| crystal | symmetry | case | theory | remark | result |
|---|---|---|---|---|---|
| amorphous SiO2 surface with an OH density of 4.1 nm⁻² | - | reaction O-H* + HfCp2Cl2 → O-Hf(C5H5)Cl2* + CpH (HfCp2Cl2 = dichlorobis(cyclopentadienyl)hafnium) at a full inhibitor layer of bis(dimethylamino)dimethylsilane (bound by SiMe2(NMe2)2 + H* → SiC4H12N* + C2H7N; 2.1 per nm²), 1.45 nm² surface unit cell | rev-vdW-DF2//r2SCAN+rVV10 | not checked against measurements; one patch of a glass that a learned potential made; the slab has a lower form | transition-state energy referenced to the reactants at infinite separation 1.73 eV; surface reaction barrier starting from the adsorbed state 2.54 eV; shift of the transition-state energy by the inhibitor, inhibited less uninhibited surface, each at its best site 1.52 eV; ΔEr for forming the adsorbed products from the non-interacting reactants 1.22 eV; ΔE_rxn (separated reactants → separated products) 0.54 eV |
| Al7BN8 | Cm | Mg(B), chemically ordered alloy | r2SCAN meta-GGA | - | Q_Bader(Mg), q = -1 1.70 e |
| amorphous Si3N4 with 4.3 NH2 and 4.3 NH per nm² | - | reaction Ru(tmm)(CO)3 → Ru(tmm)(CO)2* + CO (Ru(tmm)(CO)3 = tricarbonyl(trimethylenemethane)ruthenium) at a full inhibitor layer of hexafluoroacetylacetone (enol) (bound by Hhfac + NH2* → C5HO2F6* + NH3; 1.7 per nm²), less one molecule per cell,, 1.16 nm² cell, gas at 10 Pa | transition-state theory on HSE06-D3(BJ)//r2SCAN+rVV10 | not checked against measurements; an unconfirmed saddle; its edge-sharing tetrahedra may be unusually reactive; one patch of a glass that a learned potential made; the slab has a lower form; with estimated vibrations | lg(r_net / s⁻¹) per site, competing pathways excluded, T = 150 °C -14.0; lg(r_net / s⁻¹) per site, competing pathways excluded, T = 250 °C -11.4; lg(r_net / s⁻¹) per site, competing pathways excluded, T = 350 °C -9.5 |
| gaseous TiCl2Br⁺ | - | singlet, cation of: bromodichlorotitanium | ωB97X-D3(BJ) | - | stockholder (Hirshfeld) charge on Ti 0.76 e; Hirshfeld net atomic charge on each chlorine 0.06 e; stockholder (Hirshfeld) charge on Br 0.13 e |
| gas-phase DEA pathway of SiF2(SH) with SiF2⁻ as the ionic fragment and SH as the neutral fragment | - | - | B2GP-PLYP-D3(BJ)//ωB97X-D3(BJ) | not checked against measurements | thermodynamic threshold energy at 0 K 1.50 eV |
| bilayer-stepped 4H-SiC(0001), otherwise H-saturated | - | reaction H(g) + CH3* → CH4(g) (abstraction by a radical) at a surface C atom at a step's edge, next to an H-covered C atom, in-plane cell area 2.62 nm² | rev-vdW-DF2//r2SCAN+rVV10 | not checked against measurements | ΔE_rxn from the separated reactants to the separated products -1.43 eV |
| overall reaction PtF6 (g) + 3H2 (g) → Pt (s) + 6HF (g) | - | - | r2SCAN+rVV10//rev-vdW-DF2 | this method missed its lab check, putting depositions too far uphill | ZPE-uncorrected reaction energy (electronic energies only) -8.78 eV; reaction Gibbs energy at 200 °C with all gaseous species at partial pressures of 1 bar -9.91 eV; reaction Gibbs energy at 300 °C with all gaseous species at partial pressures of 1 bar -10.22 eV; reaction Gibbs energy at 400 °C with all gaseous species at partial pressures of 1 bar -10.53 eV |
| CdTe (cadmium(II) telluride) | F-43m | In replacing Cd at the coherent twin interface with (111) twin plane, rotational twin, defect charge q = +1 | r2SCAN meta-GGA | - | Bader charge of In at the site nearest the fault plane 0.87 e; shortest interatomic distance from In at the site adjacent to the fault plane (closest site) 2.83 Å; QTAIM charge of In at a site remote from the fault 0.86 e; In nearest-neighbour distance far from the fault plane 2.829 Å |
| amorphous In-Zn oxide (In:Zn = 2:1) | - | O atom (bonded to 2 In and 2 Zn at 1.92 to 2.36 Å), defect-free, quenched sample 2 | LAK on r2SCAN geometries | such values missed their lab check; a learned potential made the glass | C_Q (e²qQ/h) of ¹⁷O -2.56 MHz |
| Pca2₁ ZrO2 with 6.25% Sc on cation sites, compensated by vacancies on 1.56% of O sites | - | film orientation (001), biaxial strain +3%, alloy model: one Zr30Sc2O63 SQS, domain state: single, tensor axes: 1 = long axis, 3 = P direction from the fluorite reference | DFT (PBEsol) | not checked against measurements | piezoelectric modulus e33 -2.34 C/m2; piezoelectric modulus e31 -3.55 C/m2; piezoelectric modulus e32 -2.30 C/m2; piezoelectric modulus e15 -0.70 C/m2; piezoelectric modulus e24 0.43 C/m2 |
| ScAl | Pm-3m | V(Al)^{×}, referenced to elemental Al | PBEsol on rescaled r2SCAN geometries | not checked against measurements | formation energy E_f 1.54 eV |
| defect complex of an oxygen vacancy and an added sulfur atom near the a-HfO2/a-InGa3Zn2O8 heterointerface | - | 0.7 Å from interface 1 on the amorphous InGa3Zn2O8 side | HSE06 hybrid DFT | one site in one model; its depth differs with its charge | total spin moment in charge state +3 1 μ_B; length of the shortest bond formed by the S atom, with O, charge state +3 1.548 Å; IAO partial charge on S (charge state +3) 0.41 e; maximum on-site spin moment from Hirshfeld partitioning, on S, charge state +3 0.61 μ_B |